DFT results

r²SCAN gives F_i in rhombohedral LiNbO3 (No. 161) (remark: this charge state isn't settled) a Bader charge of the F atom (defect charge +7) of -0.77 e, a Bader charge of the F atom (defect charge +6) of -0.78 e, a Bader charge of the F atom (defect charge +4) of -0.78 e, a Bader charge of the F atom (defect charge -1) of -0.77 e and a Bader charge of the F atom (defect charge -2) of -0.77 e.